DFT results

Task: estimate the r²SCAN+rVV10 result for the reaction butanal → C4H7O* + H* (as an enolate) on m-ZrO$_{2}$(-111) hydroxylated with 4.5 bridging OH nm⁻² (cell footprint 1.33 nm²).
Answer: Bader charge of the reacting Zr atom at the transition state 2.71 e, Bader charge of the reacting C atom at the transition state -0.16 e and Bader charge of the reacting H atom at the transition state 0.43 e

Q: What does hybrid DFT (HSE06) give for an oxygen divacancy (Va$_{O}$–Va$_{O}$) in α-Al$_{2}$O$_{3}$ (charge +1, spin 1/2, about Ci symmetry, nucleus: O with 4 Al at 1.86 to 1.99 Å, 1.94 Å from the atom with the most spin, mean of 2 alike)?
A: The net p spin on the atom (in its PAW sphere) is 0.014 electrons.

Q: What does DFT-PBEsol give for wurtzite GaN with Y on 33.3% of the cation sites ((0001) film at -1% biaxial strain, one quasi-random Ga32Y16N48 cell) (remark: not checked against measurements)?
A: The static permittivity perpendicular to c (at fixed strain) is 12.04 and the static permittivity along c (at fixed strain) is 14.99.

Task: estimate the hybrid DFT (HSE06) result for Al on Ga's site with added F near the interface of amorphous SiO$_{2}$ on amorphous InGaZnO$_{4}$ (model 2) (distance from interface 1 into the amorphous InGaZnO$_{4}$: 6.4 Å) (remark: one site in one model; the passivant doesn't stay bonded at the defect; not checked against measurements).
Answer: binding energy (positive if bound) relative to a free F atom (charge 0 before and after) 1.62 eV and binding energy (positive if bound) relative to a free F atom (Fermi level at the CBM of amorphous InGaZnO4) 3.41 eV

Q: What does DFT (r2SCAN) give for an In atom (bonded to 5 O; 2.63 Å from the defect) at interstitial H (charge +1; as a hydroxyl; nearest metals In at 2.6 Å, In at 2.7 Å, Zn at 2.9 Å, In at 2.9 Å and In at 3.1 Å) in amorphous mixed oxide of indium, gallium and zinc in the atomic proportions 3:1:1 (remark: such values missed their lab check, which had only other elements; a learned potential made the glass; the sign means little, as η is near 1)?
A: The quadrupole coupling C_Q of ¹¹⁵In is 212 MHz and the field-gradient asymmetry η is 1.

Q: What does DFT (r2SCAN) give for Va$_{W}$-mediated Ru$_{W}$ diffusion in W (path: the lowest for long-range travel) (remark: the same calculation in PBEsol missed its lab check)?
A: The lowest principal value of the saddle's elastic dipole less the ground state's orientation average (positive if it expands the crystal) is -4.5 eV, the middle principal value of the saddle's elastic dipole less the ground state's orientation average (positive if it expands the crystal) is 3.6 eV and the highest principal value of the saddle's elastic dipole less the ground state's orientation average (positive if it expands the crystal) is 3.8 eV.

Q: What does DFT (r2SCAN) give for missing O atom near the interface of amorphous Al$_{2}$O$_{3}$ with amorphous InGaZnO$_{4}$ (distance from interface 2 into the amorphous InGaZnO$_{4}$: 0.7 Å) (remark: one site in one model; one charge is only metastable; the glass itself may hold the carrier; a lower structure may be missing; the same calculation in HSE06 missed its lab check)?
A: The transition level above valence band of amorphous InGaZnO4 (+2/0) is 2.09 eV.

Q: What does ωB97X-D3(BJ) give for gaseous WOCl4(SMe2)⁺ (doublet, in loosely held pieces, cation of: tetrachloro(dimethyl sulfide)oxotungsten) (remark: DFT may falsely share the charge between the ion's pieces)?
A: The W-O distance is 1.659 Å, the shortest W-Cl distance is 2.228 Å and the W-S distance is 4.196 Å.

Q: What does r²SCAN ΔSCF on r²SCAN+rVV10 geometries give for an N atom (bonded to 3 C, and to Hf of the surface) of intact adsorbed NEt3 on hydroxylated monoclinic HfO$_{2}$(-111) surface (2.3 terminal OH/nm², 2.3 bridging OH/nm²) (coverage = 0.76/nm2) (remark: its lab check passed, but had no case like this)?
A: The core-level N 1s binding energy (from the vacuum level of the adsorbate-free surface, calibrated to one measured line) is 404.57 eV.

Task: estimate the optB88-vdW//rev-vdW-DF2 result for Ni(CO) on Ni-terminated delta-Ni$_{2}$Si(100) (axes b < a < c) (remark: the same calculation in rev-vdW-DF2 missed its lab check).
Answer: formation energy (against Ni(s), CH4(g), H2O(g) and H2(g)) 0.83 eV

Task: estimate the r²SCAN with HSE06 band edges result for a Cr dopant on a Ga site (Cr$_{Ga}$) in Al$_{7}$GaN$_{8}$ (Cm) (atomically ordered alloy, growth limit most favourable to defect formation, chromium and gallium chemical potentials of -0.46 and -0.01 eV, respectively, measured from the elements) (remark: not checked against measurements).
Answer: formation energy with Fermi level at valence band top (charge +2) -1.60 eV, formation energy with Fermi level at valence band top (charge +1) -1.05 eV, formation energy with Fermi level at valence band top (charge 0) 1.77 eV, formation energy with Fermi level at valence band top (charge -1) 5.63 eV, formation energy with Fermi level at valence band top (charge -2) 10.68 eV and formation energy with Fermi level in mid gap 1.56 eV

Task: estimate the ωB97M-V//ωB97X-D3(BJ) result for gaseous BMe2(NEtMe) (name: (ethylmethylamino)dimethylborane) (remark: not checked against measurements).
Answer: adiabatic ionization energy 8.29 eV

Q: What does r²SCAN+rVV10 give for Si$_{2}$Cl$_{6}$ adsorbate on a fluorinated wurtzite-type ZnO(10-10) slab, 11.9 F atoms/nm² (non-dissociative adsorption, θ = 0.75 nm⁻²) (remark: the surface is metastable, as it has a lower form; at best metastable, as a reacted form is lower in r2SCAN+rVV10)?
A: The deformation energy of the surface is 0.03 eV, the deformation energy of the adsorbate is 0.11 eV, the interaction energy of the deformed adsorbate and surface is -0.87 eV and the nonlocal dispersion term of the adsorption energy is -0.50 eV.

Q: What does DFT (r2SCAN) give for a Si dangling bond (backed by three Si, a model of the Pb1 centre) near the interface of Si4O5N2 on Si(001) (1.1 Å into the Si from interface 2) (remark: one site in one model; one charge is only metastable; the same calculation in HSE06 failed its lab check)?
A: The transition level above valence band of Si (+1/0) is -0.15 eV and the transition level above valence band of Si (0/-1) is 0.88 eV.

Q: What does hybrid DFT (HSE06) give for Si on Mo's site in free-standing monolayer 2H-MoTe2 (remark: may be a broken-symmetry spin state; such sites, shapes and spins missed their lab check)?
A: The net spin moment (charge -1) is 1 μB and the net spin moment (charge -2) is 0.0 μB.

Task: estimate the DD-PBE0 on HSE06 geometries result for a H–vacancy defect pair (H$_{i}$–Va$_{C}$) in 3C-SiC (3C polytype, charge 0, spin 1/2, about C2v symmetry, nucleus: Si with 3 C at 1.88 to 1.97 Å, 3.18 Å from the atom with the most spin, mean of 2 alike).
Answer: net spin on the atom (in its Voronoi cell) 0.036 electrons

Q: What does HSE06-D3(BJ)//r²SCAN+rVV10 give for dicarbonyl(cyclopentadienyl)(ethyl)ruthenium adsorbed on a-Si$_{3}$N$_{4}$ with 4.3 NH$_{2}$/nm² and 4.3 NH/nm² (cell footprint 1.16 nm²) (remark: not checked against measurements; one patch of a glass that a learned potential made; the slab has a lower form)?
A: The molecular adsorption energy (negative if bound) is -0.91 eV.

Q: What does harmonic transition-state theory on rev-vdW-DF2 give for the surface reaction NH$_{3}$_ads → NH$_{2}$_ads + H_ads on Mo(110) with 6.2 × 10¹⁴ cm⁻² of preadsorbed Br (1.12 nm² of surface per periodic cell) (remark: this method missed its lab check on clean surfaces' barriers)?
A: The log10 of the forward rate constant in s⁻¹ (200 °C) is 3.6, the log10 of the forward rate constant in s⁻¹ (300 °C) is 5.2, the log10 of the forward rate constant in s⁻¹ (400 °C) is 6.3 and the log10 of the backward rate constant in s⁻¹ (300 °C, per site at unit coverages) is -0.4.

Task: estimate the r²SCAN-D4//ωB97X-D3(BJ) result for the process WCl$_{5}$(NCO)(g) + e⁻ → WCl$_{4}$(NCO)(g) + Cl⁺(g) + 2e⁻ (remark: not checked against measurements).
Answer: thermochemical threshold energy at 0 K 15.62 eV

Task: estimate the hybrid DFT (HSE06) result for N-doped monoclinic ZrO$_{2}$ (P21/c) with N on 3.12% of anion sites and charge-compensating vacancies on 1.56% of O sites (σ = 0, Zr$_{32}$O$_{61}$N$_{2}$ supercell).
Answer: mean static permittivity (at fixed strain) 19.3, lowest principal static permittivity (at fixed strain) 16.7, middle principal static permittivity (at fixed strain) 20.2 and highest principal static permittivity (at fixed strain) 21.2

Task: estimate the ωB97M-V//ωB97X-D3(BJ) result for the Ru(CO) + PF$_{3}$⁺ product channel in the gas-phase dissociation of Ru(CO)(PF$_{3}$)⁺ (remark: not checked against measurements).
Answer: dissociation energy at 0 K 5.75 eV

Task: estimate the ωB97X-D3(BJ) result for the product complex of the gas-phase ligand exchange Cu(iPr-amd) + SiH2Cl2 → CuCl + SiH2ClN(C(CH3)(NCH(CH3)2))(CH(CH3)2) (singlet; iPr-amd: N,N'-diisopropylacetamidinate).
Answer: entropy at 298 K and 1 bar relative to the separated reactants -187.4 J/(mol K) and total Hirshfeld charge on the first reactant's atoms 0.40 e

Q: What does rev-vdW-DF2 give for the surface reaction C$_{2}$H$_{5}$* → CH$_{3}$CH* + H* on the Al-terminated γ-TiAl(110) surface (remark: not checked against measurements)?
A: The reaction energy (each species adsorbed separately) is -0.56 eV.

Q: What does HSE06 on r²SCAN geometries give for an ordered alloy with Sn substituting for 1 of 16 Si atoms in Si (Fd-3m) (electrically neutral F-43m cell of Si$_{15}$Sn, tensile test along [111], fully relaxed apart from the imposed strain) (remark: on a coarse k-mesh that may miss the band edges)?
A: The band gap (from the highest filled to the lowest empty level, so zero if the guest adds carriers, at r2SCAN's highest stress) is 0.00 eV.